Simulation summary

PBE0-D3(BJ)/SMD//B3LYP-D4 with no outer waters gives the aqueous conversion of [Ce(C2F3O2)(H2O)8]²⁺ (tricapped trigonal prismatic, doublet, ligand bound by 1 carboxyl O) to [Ce(C2F3O2)(H2O)6]²⁺ (square antiprismatic, doublet, ligand bound by 2 carboxyl O) (balanced by liquid water; ligand, in any protonation state: trifluoroacetate) (remark: not checked against measurements) a standard Gibbs energy change at 25 °C of 2.0 kJ/mol.
r2SCAN ΔSCF on r2SCAN+rVV10 geometries predicts that an F atom (bonded to Mo; F-Mo 1.86 Å) of intact adsorbed MoF6 on bare β-Ga2O3(010) (coverage 0.73 per nm²) (remark: its lab check passed, but had no case like this; the surface is metastable, as it has a lower form; partly dissociated, with a bond stretched by over 18%; at best metastable, as a reacted form is lower; a bond of the surface opens; less sure, as electrons probably drifted into a level that the hole pulls down) has a core-level F 1s binding energy (from the vacuum level of the adsorbate-free surface, calibrated to one measured line) of 689.90 eV.
r2SCAN on r2SCAN+rVV10 geometries gives the adsorbed product of the step O-HfCl3* + H → O-HfCl2* + HCl (earlier: HfCl4 binds at O-H and loses Cl as HCl) on α-cristobalite SiO$_2$ (101) with silanol number α$_{OH}$ = 4.9 nm⁻² (single silanols) (coverage 0.61 per nm²) (remark: the product may have lower forms) a shift of the vacuum level by the adsorbate (relative to the adsorbate-free surface) of 0.41 eV.
r²SCAN predicts that an unsupported (10-10) film with a thickness of 1.2 nm, made of hexagonal Al$_3$Ir (space group P6$_3$/mmc) (10 atomic layers, both faces Al-terminated, 300 K, current along [1-210]) (remark: not checked against measurements; partly reconstructed from the ideal cut) has a ballistic conductance per width (Fermi level shifted by -0.2 eV) of 5.36 G₀/nm, a ballistic conductance per width (Fermi level shifted by -0.1 eV) of 5.08 G₀/nm, a ballistic conductance per width (Fermi level shifted by +0.1 eV) of 5.31 G₀/nm and a ballistic conductance per width (Fermi level shifted by +0.2 eV) of 5.18 G₀/nm.
harmonic transition-state theory on r2SCAN+rVV10//rev-vdW-DF2 gives the reaction Ir(EtCp)(chd)* + H* → Ir(chd)* + EtCpH* on Ir(100) (EtCpH: 1-ethylcyclopentadiene, chd: 1,3-cyclohexadiene) (remark: the same calculation in rev-vdW-DF2 missed its lab check on barriers; only an estimate, as no saddle converged) a log10 of the backward rate constant in s⁻¹ (300 °C, per site at unit coverages) of -18.1.
RPBE predicts that Cl substituting for Ni at the coincidence interface of Si-terminated NiSi$_2$(111) with N-terminated TiN(111) (one solute atom per 0.88 nm², matched at 7:12 surface cells, rotated by 10.9°, TiN strained by -2.8% and -2.8%) (remark: the same calculation in r2SCAN missed its lab check; an idealized interface, with no sites tried inside the TiN; the fracture surfaces are metastable; the conductor would break within itself first) has a Rice-Wang change in the work of separation per solute atom (negative if embrittling) (solute on the NiSi2 fracture surface) of -2.46 eV.
HISS predicts that Sb on Hf's site in HfZrO4 (space group Pc) (net spin 1 μB at charge 0 and 0 μB at charge -1) (remark: one charge is never the lowest (negative U)) has a mass-weighted displacement ΔQ between the charge states (0/-1) of 2.33 amu^½ Å and a largest displacement of an atom between the charge states (0/-1) of 0.19 Å.
GGA-PBEsol predicts that Ta substituting for Ir at the Σ3 (112)[1-10] symmetric tilt grain boundary in CsCl-type IrAl (one solute atom per 0.88 nm²) (remark: not checked against measurements) has a Rice-Wang change in the work of separation per solute atom (negative if embrittling) (solute left where the cleavage finds it) of -0.32 eV.
ωB97M-V/SMD//B3LYP-D4 predicts that the reaction SiF$_3$-OGa(OH)$_2$(H$_2$O) + H$_3$PO$_4$ (aqueous Si–O cleavage, Ga silicate cluster model) (3 further explicit waters, etchant at 1 mol/L, associative path) (remark: this method missed its lab check; the change with temperature is unreliable; the metal has fewer neighbors than in many solids, so may react far more easily than its film; the metal may hold too few waters; forms with a further bridge, which can be much lower, were left out) has a Gibbs energy barrier at 80 °C (largest rise from the reactants or any minimum reached first) of 42.6 kJ/mol, a log10 of the Eyring rate per bond in s⁻¹ (80 °C, 1 mol/L of etchant) of 6.6, a Gibbs energy barrier at 160 °C (largest rise from the reactants or any minimum reached first) of 49.3 kJ/mol and a log10 of the Eyring rate per bond in s⁻¹ (160 °C, 1 mol/L of etchant) of 7.0.
LAK on r2SCAN geometries gives an O atom (bonded to 1 In, 1 Ga and 2 Zn; 3.12 Å from the defect) at interstitial H (charge +1; as a hydroxyl; nearest metals Zn at 2.4 Å, Ga at 2.4 Å, In at 2.4 Å, In at 2.5 Å and Zn at 2.6 Å) in amorphous In-Ga-Zn-O (In:Ga:Zn = 5:1:3) (remark: such values missed their lab check; a learned potential made the glass) a quadrupole coupling C_Q of ¹⁷O of 2.16 MHz.
a mean-field microkinetic model on r2SCAN+rVV10//rev-vdW-DF2 (worse than guessing on published processes) gives ABC-type thermal ALD of Ru on Ru(10-11) with CpRu(CO)2Et (A), O$_2$ (B) and H$_2$ (C) (doses: 10 Pa for 2 s then 100 Pa for 10 s then 100 Pa for 10 s, with 5 s purges) (remark: this model missed its lab check; the model has no sink for the precursor's carbon, so any that stays limits growth; saturation is unsure, as dense layers rebuild the surface; self-limited growth) a net Ru growth per cycle (200 °C) of 1.6 atoms/nm², a net Ru growth per cycle (300 °C) of 3.0 atoms/nm² and a net Ru growth per cycle (400 °C) of 3.0 atoms/nm².
r²SCAN predicts that an H atom (neighbours Ga at 1.62 Å (which has 3 O), Zn at 1.81 Å (3 O); nearest O at 2.71 and 2.75 Å) at an O vacancy holding two H (charge 0; as two H on metals; the missing O was bonded to 2 Ga and 1 Zn; nearest metals Ga at 1.8 Å, Zn at 2.0 Å, Ga at 2.8 Å, Zn at 3.2 Å and Zn at 3.3 Å) in non-crystalline Ga-Zn oxide of metal composition Ga:Zn = 1:5 (remark: such values missed their lab check, which had only other elements; a learned potential made the glass; includes a lasting rearrangement of the glass) has a quadrupole coupling C_Q of ²H of 0.064 MHz and a field-gradient asymmetry η of 0.38.
HSE predicts that a nearest-neighbor $\mathrm{Ca_{Y}}$–$\mathrm{V_{O}}$ pair in cubic Y$_2$O$_3$ (charge 0, spin 1/2, on the Y site with 6 O at a mean 2.28 Å, about C1 symmetry, nucleus: Ca with 5 O at 2.27 to 2.36 Å, part of the defect, 4.22 Å from the atom with the most spin) (remark: the isotropic part lacks core polarization) has an isotropic ⁴³Ca hyperfine coupling a of -20.4 MHz and an axial ⁴³Ca hyperfine coupling b (A∥ = a + 2b) of -2.36 MHz.
GGA-PBEsol predicts that a cluster of 6 Mg atoms on the bare RuO$_2$(110) surface (lowest form found, unreacted with the surface) (remark: the same calculation in r2SCAN+rVV10 missed its lab check; a larger cell may hold a lower, longer shape; rests on an intact structure that is metastable against reacting with the surface; the program warned about an electronic state; the slab's magnetism may be an artefact) has an energy to detach one atom as an isolated adatom of -0.32 eV.
r2SCAN-D4//ωB97X-D3(BJ) gives the gas-phase dissociative ionization e⁻ + ScH(tBu)2 → Sc(tBu)2 + H⁺ + 2 e⁻ (remark: not checked against measurements) a thermochemical threshold energy at 0 K of 16.72 eV.
HSE predicts that $\mathrm{W_{Ge}}$ in rutile GeO$_2$ (space group P4$_2$/mnm) (remark: spin-orbit coupling matters here, and is left out; less sure for a partly filled d or f shell; the host's gap may be too narrow) has a transition level above valence band (+2/+1) of 1.56 eV and a transition level below conduction band (+2/+1) of 2.22 eV.
PBE0-D3(BJ)/SMD//B3LYP-D4 gives the attack of H$_2$O$_2$ on the Si-N bond of the silicon nitride model cluster SiF$_3$-N(SiH$_3$)$_2$ in aqueous solution, cleaving it with the O-O bond of H$_2$O$_2$ preserved (3 further explicit waters, etchant at 1 mol/L, associative path) (remark: this method missed its lab check) a Gibbs energy of the product complex relative to the separated reactants (25 °C) of 3.8 kJ/mol.
HSE06 ΔSCF on r2SCAN geometries gives a Ga atom (with a share of the trapped electrons; neighbours O at 1.90, 1.94, 1.96 and 2.14 Å; nearest metal In at 2.60 Å; 2.17 Å from the defect) at an O vacancy with one H 2.3 Å away (charge -1; as H on metal; the missing O was bonded to 2 In and 2 Ga; the metals nearest to the vacant site are In at 1.8 Å, Ga at 2.2 Å, In at 2.4 Å, Ga at 2.4 Å and In at 2.8 Å) in amorphous In-Ga-Zn oxide (In:Ga:Zn = 3:2:1) (remark: not checked against measurements; a learned potential made the glass; metals trap two of the electrons, and in HSE06 such forms are almost never as stable as charge +1; without the cell's charged background, about 0.2 eV higher per unit of positive charge) a core-level Ga 2p binding-energy shift (relative to its element's mean in the defect-free film) of -0.03 eV.
HSE predicts that interstitial O near the Ge(001)/GeO$_2$ interface (1.2 Å into the Ge from interface 1, bonded to 2 Ge at charge 0, bonded to 2 Ge at charge -2) (remark: one site in one model; its rebonding leaves an atom further out short of a bond; its depth differs with its charge) has a net spin moment (charge state -2) of 0.00 μB, a length of the O atom's shortest bond, to Ge (charge state -2) of 1.791 Å and an intrinsic atomic orbital (IAO) charge of the O atom (charge state -2) of -0.85 e.
G0W0@ωB97X-D3(BJ)//ωB97X-D3(BJ) gives gaseous MoCl2(NH2) (name: amidodichloromolybdenum) (remark: not checked against measurements) a binding energy of occupied level 7 (counted from the highest, with levels of like energy grouped) of 11.9 eV, a binding energy of occupied level 8 (counted from the highest, with levels of like energy grouped) of 12.1 eV, a binding energy of occupied level 9 (counted from the highest, with levels of like energy grouped) of 12.5 eV, a binding energy of occupied level 10 (counted from the highest, with levels of like energy grouped) of 12.9 eV, a binding energy of occupied level 11 (counted from the highest, with levels of like energy grouped) of 13.1 eV and a binding energy of occupied level 12 (counted from the highest, with levels of like energy grouped) of 13.2 eV.
B3LYP-D4/C-PCM predicts that the first intermediate in the aqueous cleavage of the Sc-O bond of Sc(OH)2(H2O)-OSc(OH)2(H2O) (a cluster model of Sc2O3) by H2O2 (keeping its O-O bond) (3 further explicit waters, etchant at 1 mol/L, a path on which the metal first binds the new group; at this point: with the bond whole and a new group other than water on the metal) has a Sc-O distance (bond to the leaving group) of 2.103 Å.
r2SCAN+rVV10 predicts that a single vanadium adatom supported on monolayer HfS$_2$ in the 1T phase (remark: this method missed its lab check on metal adatoms; relaxed in another spin state, of nearly the same energy; may depend on the cell and k-mesh) has an adsorption energy from the free atom (negative if bound) of -3.364 eV.
r2SCAN ΔSCF predicts that a nearest-neighbor $\mathrm{Na_{Zn}}$–$\mathrm{V_{S}}$ pair in zinc-blende ZnS (space group F-43m) (charge -1, atom: Na with 3 S at 2.63 Å and 3 Zn at 3.15 to 3.16 Å, part of the defect) (remark: such values missed their lab check, which had only other elements) has a core-level Na 1s binding-energy shift (relative to Na on Zn's site at charge -1) of 0.84 eV, an initial-state part of the Na 1s shift (relative to Na on Zn's site at charge -1) of 0.91 eV and a final-state (screening) part of the Na 1s shift (relative to Na on Zn's site at charge -1) of -0.07 eV.
HSE06 ΔSCF on r2SCAN+rVV10 geometries predicts that an N atom (in C6H18N3Sn; bonded to 2 C and Sn; one of 3 alike) of the adsorbed product of the step Ge-H* + Sn(NMe2)4 → Ge-Sn(NMe2)3* + HNMe2 on Ge(100)-(2×1):H with H–Ge–Ge–H dimers (coverage 0.78 per nm²) (remark: its lab check passed, but had no case like this; the product may have lower forms) has a core-level N 1s binding energy (from the vacuum level of the adsorbate-free surface, calibrated to one measured line) of 402.16 eV.